Simulation summary

VS<sub>4</sub>I [P-1, no. 2] by r2SCAN meta-GGA => net magnetization 0.0 μ_B/atom
Nb<sub>6</sub>OsPd [I4/mmm, no. 139], (3 1 2) facet by r2SCAN meta-GGA => surface energy 2.6 J/m²
2H Cu<sub>3</sub>Al martensite, (0 0 1) facet by r2SCAN meta-GGA => surface energy 1.4 J/m²
ZnAl<sub>2</sub>SiN<sub>4</sub> [I-42m, no. 121] by HSE06 hybrid DFT => calculated direct band gap 4.76 eV
Ca<sub>2</sub>Ge<sub>3</sub>O<sub>8</sub> [C2/m, no. 12] by G₀W₀@r2SCAN => calculated E<sub>g</sub> (G0W0) 5.97 eV
GeICl<sub>3</sub> [P2<sub>1</sub>/m, no. 11] by r2SCAN+rVV10 => net magnetization 0.0 μ_B/atom
ordered Ti<sub>2</sub>Ga<sub>0.5</sub>Al<sub>0.5</sub>N [P-6m2, no. 187] by r2SCAN meta-GGA => formation enthalpy -1.3 eV atom⁻¹
LiCuGa2Te4 [I-4] by HSE06+D3 => formation enthalpy -0.5 eV atom⁻¹